We ran r2SCAN-D4//ωB97X-D3(BJ) on the pre-reaction complex of the gas-phase ligand exchange Ta(CH3)Cl4 + Al(CH3)3 → Ta(CH3)2Cl3 + Al(CH3)2Cl (singlet) (remark: not checked against measurements) and found that its ΔH(298 K) relative to separated reactants is -26.4 kJ/mol.
We ran ωB97M-V//ωB97X-D3(BJ) on the product complex of the gas-phase reaction CoCp2 + Si(NH2)4 → Co(NH2)Cp + Si(NH2)3(cyclo[CHCHCHCHCH]) (doublet; second reactant: a molecular model of an amino group; surface modeled: silicon nitride) (remark: not checked against measurements) and found that its ΔH(298 K) relative to separated reactants is 91.9 kJ/mol.